Calculated properties

formula & theory & remark & φ$_{Bn}$ [eV] & φ$_{Bp}$ [eV] \\
\hline
lithium(100) [Im-3m] deposited on aluminum phosphide (100) [F-43m] & r2SCAN+rVV10 with HSE06 band edges & this method failed a lab check: a barrier's change between two metals on one substrate & 0.35 & 1.92 \\
cobalt disilicide (111) [Fm-3m] deposited on germanium monosulfide (100) [Pnma] & r2SCAN+rVV10 with HSE06 band edges & this method failed a lab check: a barrier's change between two metals on one substrate & 1.05 & 0.64 \\